Tl4AgTb5(215) slab [P4/mmm] by r²SCAN => work function 3.32 eV
NiLaSi2(101) slab [Cmcm], spin polarization neglected by r²SCAN => work function 3.84 eV